Calculated properties

When BaHfAsPO8 (No. 8) (+0.8% isotropic strain within the (100) plane) is calculated with r2SCAN, the theoretical E_gap is 5.2 eV. When Co3Al3Si (R-3m) is calculated with PBEsol+SOC, the theoretical E_gap is 0.0 eV. When Al2B6P2Sb5As (No. 8) is calculated with PBEsol, the theoretical E_gap is 0.0 eV. We ran r2SCAN on Mn6BSi2 (P-62m) (spins alternating (0001) planes) and found that its theoretical E_gap is 0.0 eV. When K4Li2AlGaP4 (No. 23) (at 8 GPa) is calculated with HSE06, the theoretical E_gap is 2.7 eV. We ran rSCAN on Ni7Ge2Si2 (No. 156) (at 6 GPa) and found that its theoretical E_gap is 0.0 eV. We ran HISS on CaGaAsO (No. 186) and found that its theoretical E_gap is 2.8 eV. We ran HSE06 on Sb3Te4 (P63/m) and found that its theoretical E_gap is 0.0 eV. We ran HSE06 on MgScAu (No. 189) and found that its theoretical E_gap is 0.0 eV. We ran HISS on CrAlF6 (No. 225) and found that its theoretical E_gap is 6.8 eV. When CdSnSTe (I-4m2) is calculated with AM05, the theoretical E_gap is 0.0 eV. We ran PBEsol on BaAu2SiS3Se (C2) (C2 order with 50% unlike pairs) and found that its theoretical E_gap is 0.6 eV.